Calculated properties

Co3Ag in I4/mmm, (100) surface, 3.7 Å film | DFT-PBE | mean distance to the nearest neighbour: 2.455 Å | distance between the film's outermost nuclei: 3.184 Å | shortest distance between two atoms: 2.391 Å
Rh₂P(111) surface in No. 225, 19.0 Å thin film | DFT-PBEsol | mean distance to the nearest neighbour: 2.365 Å | distance between the film's outermost nuclei: 17.27 Å | shortest distance between two atoms: 2.352 Å
ordered Ga₀.₆Al₀.₄P(112̄0) surface in No. 160, 5.8 Å thin film | DFT-PBE | mean distance to the nearest neighbour: 2.359 Å | distance between the film's outermost nuclei: 4.314 Å | shortest distance between two atoms: 2.339 Å
ordered Hf₀.₅Ti₀.₅N(110) surface in No. 123, 6.6 Å thin film | DFT-PBEsol | mean distance to the nearest neighbour: 2.124 Å | distance between the film's outermost nuclei: 4.562 Å | shortest distance between two atoms: 1.996 Å
tetragonal GeO₂(100) surface, 6.6 Å thin film | DFT (LDA) | mean distance to the nearest neighbour: 1.840 Å | distance between the film's outermost nuclei: 6.308 Å | shortest distance between two atoms: 1.817 Å
Cu₂ZrSc(110) surface in No. 123, 6.8 Å thin film | DFT-PBEsol | mean distance to the nearest neighbour: 2.686 Å | distance between the film's outermost nuclei: 4.754 Å | shortest distance between two atoms: 2.635 Å
NiPtGeSi(010) surface in No. 11, 7.2 Å thin film | DFT-PBE | mean distance to the nearest neighbour: 2.333 Å | distance between the film's outermost nuclei: 5.708 Å | shortest distance between two atoms: 2.263 Å
Sc₂AlN₃(001) surface in No. 139, 13.1 Å thin film | DFT (r2SCAN) | mean distance to the nearest neighbour: 2.059 Å | distance between the film's outermost nuclei: 10.64 Å | shortest distance between two atoms: 2.017 Å
B₂Te₅(100) surface in No. 87, 3.8 Å thin film | DFT (r2SCAN) (remark: doubtful: the cell's symmetry or starting geometry may have kept it from a lower structure) | mean distance to the nearest neighbour: 2.380 Å | distance between the film's outermost nuclei: 2.403 Å
ordered In₂S₁.₅Te₁.₅ in No. 8, sheet, layer count 1 | PBE+D3(BJ) | mean distance to the nearest neighbour: 2.607 Å | height between the outermost atoms: 7.205 Å | lattice constant a: 4.016 Å | lattice constant b: 7.023 Å
NaSbO₂(001) surface in No. 15, 8.7 Å thin film | DFT (r2SCAN) | mean distance to the nearest neighbour: 2.042 Å | distance between the film's outermost nuclei: 6.561 Å | shortest distance between two atoms: 1.902 Å
Cr₂AsPS₈, sheet | DFT (r2SCAN) | mean distance to the nearest neighbour: 2.155 Å | height between the outermost atoms: 3.696 Å | lattice constant a: 7.305 Å | lattice constant b: 11.08 Å | mean distance from P to its 4 nearest neighbours: 2.053 Å | mean distance from As to its 4 nearest neighbours: 2.177 Å
WTeSe in No. 6, sheet, layer count 1 | PBE+D3(BJ) | mean distance to the nearest neighbour: 2.622 Å | height between the outermost atoms: 3.994 Å | lattice constant a: 3.355 Å | lattice constant b: 6.077 Å
Cr₃VB₃C(010) surface in No. 38, 5.9 Å thin film | DFT-PBEsol (remark: doubtful) | mean distance to the nearest neighbour: 1.891 Å | distance between the film's outermost nuclei: 4.475 Å | shortest distance between two atoms: 1.612 Å
TaHfSSe₃ in No. 8, sheet, 2-layer-thick film | PBE+D3(BJ) | mean distance to the nearest neighbour: 2.549 Å | height between the outermost atoms: 9.336 Å | mean spacing of the layers: 6.038 Å